First-principles data

1. (101) surface of α-cristobalite SiO₂ with 4.9 Q³ silanols per nm², reaction O-GaEt(OH)* + H2O → O-Ga(OH)2* + C2H6 (co-reactant's ligand exchange; following O-H* + GaEt3 → O-GaEt2* + C2H6 and then O-GaEt2* + H2O → O-GaEt(OH)* + C2H6; the grafted Ga is bonded to one O and one OH of the surface), 1.63 nm² cell: transition-state theory on RPBE//r2SCAN+rVV10 (remark: r2SCAN+rVV10 missed its lab check on barriers; a higher saddle may lie on the way) base-10 log of the elementary-step rate constant, in s⁻¹, from the adsorbed initial state at 400 °C -0.6
2. hydrogen-terminated germanium (111) with one Ge-H bond per top-layer atom, etch step (*Ge)GeF3 + HF(g) + HF(g) → *GeH + GeF4(g) + HF(g) (HF breaking the last Ge-Ge back bond, with a second HF as the proton's relay; once the site has reacted with 2 HF), 1.25 nm² cell: transition-state theory on HSE06-D3(BJ)//r2SCAN+rVV10 with a ωB97M-V cluster correction (remark: r2SCAN+rVV10 missed its lab check on barriers; other bonds change too) log base 10 of the per-second reaction rate constant of the adsorbed species at 25 °C -27.5, log base 10 of the per-second reaction rate constant of the adsorbed species at 250 °C -11.0, log base 10 of the per-second reaction rate constant of the adsorbed species at 600 °C -2.2
3. β-Si3N4(0001) with 6.0 NH2 and 6.0 NH per nm², etch step (*N)2(*NH)Si(NH2) + HI(g) → (*N)2(*NH)SiI + NH3(g) (HI replacing NH2), 1.50 nm² cell: transition-state theory on rev-vdW-DF2//r2SCAN+rVV10 (remark: r2SCAN+rVV10 missed its lab check on barriers; a higher saddle may lie on the way; the saddle covers only a later part of the step; the saddle may be that of another motion) log10 of the kinetic constant in s⁻¹ for the adsorbed molecule passing over the barrier at 25 °C -16.6, log10 of the kinetic constant in s⁻¹ for the adsorbed molecule passing over the barrier at 250 °C -3.5, log10 of the kinetic constant in s⁻¹ for the adsorbed molecule passing over the barrier at 600 °C 3.5